Computed values

* TaNbVRu (F$\bar{4}$3m, #216): DFT-r2SCAN ħω_p (intraband, unscreened) 5.06 eV, lowest plasmon energy 10.88 eV, solar absorptance of an opaque sample 36 %, light transmittance τ$_v$ of a 10 nm layer 12 %, average interband ε₂ between 800 and 2500 nm 48
* Ti2Ni2PdPtAl2 (P-4m2): DFT-r2SCAN ħω_p (intraband, unscreened) 4.04 eV, lowest plasmon energy 15.77 eV, solar absorptance of an opaque sample 47 %, light transmittance τ$_v$ of a 10 nm layer 26 %, bandwidth of hyperbolic dispersion 0.00 eV, average interband ε₂ between 800 and 2500 nm 28
* BaRh$_2$Ga$_3$ (Cmcm, #63): DFT-r2SCAN ħω_p (intraband, unscreened) 3.34 eV, lowest plasmon energy 12.18 eV, plasmonic figure of merit −ε′/ε″ at 633 nm 0.37, solar absorptance of an opaque sample 42 %, light transmittance τ$_v$ of a 10 nm layer 33 %, bandwidth of hyperbolic dispersion 0.00 eV
* LaMg4Ag5 (P4/mmm): DFT-r2SCAN ħω_p (intraband, unscreened) 6.11 eV, lowest principal unscreened plasma frequency 4.91 eV, lowest plasmon energy 9.03 eV, plasmonic figure of merit −ε′/ε″ at 633 nm 0.86, solar absorptance of an opaque sample 22 %, light transmittance τ$_v$ of a 10 nm layer 25 %
* Sr2Pt4AgIn3 (P-4m2): DFT-r2SCAN ħω_p (intraband, unscreened) 4.08 eV, lowest plasmon energy 11.04 eV, plasmonic figure of merit −ε′/ε″ at 633 nm 0.45, solar absorptance of an opaque sample 36 %, light transmittance τ$_v$ of a 10 nm layer 34 %, bandwidth of hyperbolic dispersion 0.00 eV
* La$_6$Sb$_2$TeS$_3$ (C2/m, #12): r2SCAN+rVV10 ħω_p (intraband, unscreened) 2.77 eV, lowest principal unscreened plasma frequency 2.67 eV, lowest plasmon energy 11.12 eV, solar absorptance of an opaque sample 60 %, light transmittance τ$_v$ of a 10 nm layer 58 %, bandwidth of hyperbolic dispersion 0.00 eV
* spinel Yb$_2$FeS$_4$: DFT-r2SCAN ħω_p (intraband, unscreened) 0.27 eV, lowest plasmon energy 18.01 eV, solar absorptance of an opaque sample 77 %, light transmittance τ$_v$ of a 10 nm layer 63 %, average interband ε₂ between 800 and 2500 nm 4.8
* Ni3Ge (P63/mmc): DFT-r2SCAN ħω_p (intraband, unscreened) 4.17 eV, lowest principal unscreened plasma frequency 3.23 eV, lowest plasmon energy 18.59 eV, plasmonic figure of merit −ε′/ε″ at 633 nm 0.32, solar absorptance of an opaque sample 38 %, light transmittance τ$_v$ of a 10 nm layer 25 %
* Y$_3$MgIr$_2$PdZn$_2$ (Amm2, #38): DFT-r2SCAN ħω_p (intraband, unscreened) 3.67 eV, lowest principal unscreened plasma frequency 3.23 eV, lowest plasmon energy 13.20 eV, plasmonic figure of merit −ε′/ε″ at 633 nm 0.33, solar absorptance of an opaque sample 38 %, light transmittance τ$_v$ of a 10 nm layer 26 %
* LaPd$_3$Pt$_2$ (P6/mmm, #191): DFT-r2SCAN ħω_p (intraband, unscreened) 4.52 eV, lowest principal unscreened plasma frequency 3.48 eV, lowest plasmon energy 7.55 eV, plasmonic figure of merit −ε′/ε″ at 633 nm 0.18, solar absorptance of an opaque sample 37 %, light transmittance τ$_v$ of a 10 nm layer 20 %
* NbVZn$_4$ (F$\bar{4}$3m, #216): DFT-r2SCAN ħω_p (intraband, unscreened) 2.85 eV, lowest plasmon energy 15.76 eV, solar absorptance of an opaque sample 43 %, light transmittance τ$_v$ of a 10 nm layer 18 %, average interband ε₂ between 800 and 2500 nm 37
* Ca2Sb (P4/nmm): r2SCAN+rVV10 ħω_p (intraband, unscreened) 1.28 eV, lowest principal unscreened plasma frequency 1.16 eV, lowest plasmon energy 12.76 eV, interband transition threshold 0.90 eV, solar absorptance of an opaque sample 68 %, light transmittance τ$_v$ of a 10 nm layer 48 %